DFT results

With r2SCAN+rVV10, we obtain for a substrate-free Hf0.5Zr0.5O2 film 6 cation layers thick, cut parallel to the (-111) plane of the monoclinic P21/c crystal (Hf and Zr in alternate planes, with 2 H2O taken up on each face, doped with 2 La for Hf and 1 O vacancy per 44 Å² cell, dopants in the middle layers) (remark: not checked against measurements; sensitive to the arrangement of H; its sign can depend on which middle layer the dopants took) a vacuum-level step of the doped film minus that of the undoped film (each as the originally higher-level face minus the other) of -0.32 eV. With LDA on r2SCAN+rVV10 geometries, we obtain for a slab model of the orthorhombic Pca21 Hf0.5Zr0.5O2 (111) surface (free-standing, 6 cation layers) (polar axis c, Hf and Zr in alternate planes, 1×2 cell, with 2 × (OH⁻ added on the positive face and H⁺ added on the negative face), doped with 1 Si for Hf per 91 Å² cell, dopants in the outermost cation layer at the polarization's negative face) (remark: not checked against measurements; sensitive to the arrangement of H) a ΔE_vac(doped) − ΔE_vac(undoped) with ΔE_vac taken as positive minus negative polar face of -0.29 eV. With PBEsol on r2SCAN+rVV10 geometries, we obtain for a slab model of the orthorhombic Pca21 Hf0.5Zr0.5O2 (100) surface (free-standing, 6 cation layers) (polar c axis, Hf/Zr ordered in alternate planes, 1 × 2 lateral cell, clean slab, 2 substitutional Lu at Hf sites with 1 vacant O site per 51 Å² cell, dopants in the middle of the slab) (remark: not checked against measurements; includes a rearrangement of a face; its sign can depend on which middle layer the dopants took) a vacuum-level step of the doped film minus that of the undoped film (each as the originally higher-level face minus the other) of -0.35 eV. Calculations on a slab model of the orthorhombic Pca21 ZrO2 (111) surface (free-standing, 6 cation layers) (P ∥ c, 1 × (OH⁻ at +P, H⁺ at −P), 2 Y_Zr + 1 V_O per 46 Å² cell, dopants in the +P surface cation layer) with LDA on r2SCAN+rVV10 geometries (remark: not checked against measurements; includes a lasting rearrangement of the host; sensitive to the arrangement of H) yield a ΔE_vac(doped) − ΔE_vac(undoped) with ΔE_vac taken as positive minus negative polar face of -0.80 eV.